DFT results

With WC, we obtain for the (110) surface of Pb5SSe4 (space group I4/m) (d_slab = 13.6 Å) an electron affinity of 3.67 eV.

With mTASK, we obtain for the (101) surface of SrBe2P2 (space group I4/mmm) (d_slab = 10.5 Å) an electron affinity of 2.98 eV.

With HSE06 hybrid DFT, we obtain for a neutral Pt-on-Hf antisite defect (next to 1 S and 5 Se) in a sheet of Hf2Pt3S7Se3 (supercell of 30 atoms) (remark: doubtful) an electron affinity of 4.50 eV.

Calculations on a (010) film of FrLi2As (~14 Å thick, indexed on the ordered crystal's axes, outermost Li replaced by Na) with HSEsol yield an electron affinity of 1.49 eV.